When the (10-10) face of hexagonal BaMg<sub>2</sub> (space group P6<sub>3</sub>/mmc) (5.6 Å thick film) is calculated with PET-MAD-S 1.6 (machine-learned potential), the surface energy is 0.47 J/m2.

We ran DFT-r2SCAN on the (001) face of monoclinic Fe<sub>4</sub>Co (space group C2/c) (4.4 Å thick film) (remark: doubtful: it includes the strain energy of another functional's geometry) and found that its surface energy is 3.90 J/m2.

We ran PET-MAD-S 1.6 (machine-learned potential) on the (110) face of beta-caesium chloride (9.7 Å thick film) and found that its surface energy is 0.23 J/m2.

We ran DFT-r2SCAN on the (110) face of tetragonal WGeSi (space group I4mm) (9.3 Å thick film) (remark: doubtful: it includes the strain energy of another functional's geometry) and found that its surface energy is 2.10 J/m2.

When the (100) face of orthorhombic hafnium zirconate (space group Cmmm) (10.4 Å thick film) is calculated with DFT-PBE, the surface energy is 1.08 J/m2.

When the (11-20) face of rhombohedral Pb<sub>2</sub>CGe (space group R3m) (4.1 Å thick film) is calculated with MACE-MPA-0 (machine-learned potential), the surface energy is 0.47 J/m2.

We ran DFT-r2SCAN on the (100) face of monoclinic W<sub>2</sub>MoSi<sub>6</sub> (space group C2/m) (15.6 Å thick film) and found that its surface energy is 2.61 J/m2.

When the (11-20) face of rhombohedral lithium gallium sulfide (space group R3m) (3.6 Å thick film) is calculated with MACE-MPA-0 (machine-learned potential), the surface energy is 0.04 J/m2.